Computed values

- Bi3SbTe6 (space group Cm): rVV10 (remark: doubtful: the gap is so narrow that the bands may be crossed or inverted) calculated band gap 0.11 eV
- Al4Eu (space group I4/mmm, #139): GGA-PBE calculated band gap 0.00 eV
- SnVSe4 (space group C2/m, #12): PBE+D3(BJ) calculated band gap 0.00 eV
- ordered Sc0.6In0.2Al0.2N(010) slab (space group Imm2, #44), film 6.7 angstroms in thickness: HSE06 hybrid DFT calculated band gap 2.07 eV
- ordered Mg1.5Zn0.5In(010) slab (space group P-62m, #189), film 14.9 angstroms in thickness: r2SCAN meta-GGA calculated band gap 0.00 eV
- SrCsBr3(100) slab (space group Pnma, #62), film 8.4 angstroms in thickness: HSE06@PBE calculated band gap 5.36 eV
- InSb-I(110) slab, film 6.9 angstroms in thickness: GGA-PBE (remark: doubtful: the gap is so narrow that the bands may be crossed or inverted) calculated band gap 0.08 eV [experiment: bulk InSb (sphalerite, F-43m): band gap = 0.18 eV (at Γ)]
- NiCoNbSi2 (space group I-4m2, #119): GGA-PBE calculated band gap 0.00 eV